Calculated properties

Lu3AlO6 (space group Cmc21), Cl on O's site, site 4a at 0 0.46 0.71, in the growth that favours it most by r2SCAN with HSE06 band edges -> defect formation energy at mid-gap 1.14 eV
gamma-tungstic oxide, Sb_W defect, Wyckoff position 4e (0.03, 0.03, 0.28), at the chemical potential limit most favorable to the defect by r2SCAN with HSE06 band edges -> defect formation energy at mid-gap 1.63 eV
Ca1 O4 Y2 (space group Cmcm), Ca_i defect, Δμ at the growth limit of lowest defect ΔH_f by r2SCAN with HSE06 band edges (remark: further charges may be stable) -> defect formation energy at mid-gap 0.67 eV
O9 Pb3 Ti2 Zr1 (space group Pmm2), Al_Ti defect, Δμ at the growth limit of lowest defect ΔH_f by r2SCAN with HSE06 band edges (remark: further charges may be stable) -> defect formation energy at mid-gap 0.17 eV
BiGaIr2S6 (space group P21/m), Gd on Bi's site, in the growth that favours it most by r2SCAN with HSE06 band edges -> defect formation energy at mid-gap 0.34 eV
As22 Ba13 Si6 Sn8 (space group I-42m), Mn_Sn defect, Δμ at the growth limit of lowest defect ΔH_f by r2SCAN+rVV10 with HSE06 band edges -> defect formation energy at mid-gap 1.07 eV
Cs3 Li1 O16 Ti7 (space group P1), Ba_Cs defect, Wyckoff site 1a, (x, y, z) = (0.69, 0.32, 1.02), atomic chemical potentials minimizing the defect formation energy by r2SCAN with HSE06 band edges (remark: further charges may be stable) -> defect formation energy at mid-gap -0.67 eV
SrBe2N2 (space group I4/mcm), O on N's site, in the growth that favours it most by r2SCAN with HSE06 band edges (remark: further charges may be stable) -> defect formation energy at mid-gap -0.41 eV
Ga3 In1 O6 (space group P-1), Cl_O defect, most favourable growth environment for this defect, position 2i, (x, y, z) = (0.24, 0.32, 0.4) by r2SCAN with HSE06 band edges (remark: further charges may be stable) -> defect formation energy at mid-gap 0.11 eV
O9 Ta2 Te2 (space group P2_1/c), Te_Ta defect, Wyckoff position 4e (0.37, 0.0, 0.6), at the chemical potential limit most favorable to the defect by r2SCAN with HSE06 band edges -> defect formation energy at mid-gap 0.41 eV
Mg2SiO4 (space group Cmc21), interstitial Si, in the growth that favours it most by r2SCAN with HSE06 band edges (remark: further charges may be stable) -> defect formation energy at mid-gap 4.17 eV
F8 Nb2 O1 (space group P2/c), Vac_F defect, 4g site at (0.46, 0.1, 0.08), under growth conditions most favorable to the defect by r2SCAN+rVV10 with HSE06 band edges -> defect formation energy at mid-gap -0.95 eV
O6 Sb1 Sc1 Ti1 (space group P-31c), Al_Ti defect, Δμ at the growth limit of lowest defect ΔH_f by r2SCAN with HSE06 band edges (remark: further charges may be stable) -> defect formation energy at mid-gap 0.29 eV
Ca2Hf7O16 (space group R-3), N on O's site, site 6c at 0 0 0.43, in the growth that favours it most by r2SCAN with HSE06 band edges -> defect formation energy at mid-gap 1.23 eV
Li5 O4 Tl1 (space group P4_2/nmc), Tl_Li defect, 8f site at (0.12, 0.88, 0.25), most favorable growth conditions for the defect by r2SCAN with HSE06 band edges (remark: further charges may be stable) -> defect formation energy at mid-gap 0.47 eV
Ba3 O7 Sr4 (space group Immm), H_i defect, Δμ at the growth limit of lowest defect ΔH_f by r2SCAN with HSE06 band edges (remark: further charges may be stable) -> defect formation energy at mid-gap 0.65 eV
barium yttrium oxide (BaY2O4) (space group Pnma), La_Ba defect, Δμ at the growth limit of lowest defect ΔH_f by r2SCAN with HSE06 band edges (remark: further charges may be stable) -> defect formation energy at mid-gap -1.22 eV
scheelite-type ScVO4 (space group I41/a), interstitial V, in the growth that favours it most by r2SCAN with HSE06 band edges (remark: further charges may be stable) -> defect formation energy at mid-gap 0.41 eV
Al2 Mo1 O6 (space group P4_2/mnm), Nb_Mo defect, Δμ at the growth limit of lowest defect ΔH_f by r2SCAN with HSE06 band edges -> defect formation energy at mid-gap 0.82 eV
Ag1 Mo1 O6 P1 (space group P2_1/c), Nb_Mo defect, Wyckoff position 4e (0.38, 0.6, 0.13), at the chemical potential limit most favorable to the defect by r2SCAN with HSE06 band edges -> defect formation energy at mid-gap 1.25 eV
ceria (cerium(IV) oxide), W_i defect, Δμ at the growth limit of lowest defect ΔH_f by r2SCAN with HSE06 band edges (remark: further charges may be stable) -> defect formation energy at mid-gap -0.66 eV
Bi2(SeO3)3 (space group P21/c), Pb on Bi's site, site 4e at 0.33 0.13 0.69, in the growth that favours it most by r2SCAN with HSE06 band edges -> defect formation energy at mid-gap -0.19 eV
lanthanum oxytelluride (La2O2Te) (space group I4/mmm), N_O defect, Δμ at the growth limit of lowest defect ΔH_f by r2SCAN with HSE06 band edges -> defect formation energy at mid-gap -0.02 eV
Ca3 Mg1 O4 (space group Cmmm), substitutional vanadium impurity at the Mg site, Δμ at the growth limit of lowest defect ΔH_f by r2SCAN with HSE06 band edges (remark: Its formation energy is below zero at every Fermi level, so either the crystal takes up this defect in bulk, or a competing phase that would limit it isn't listed) -> defect formation energy at mid-gap -0.65 eV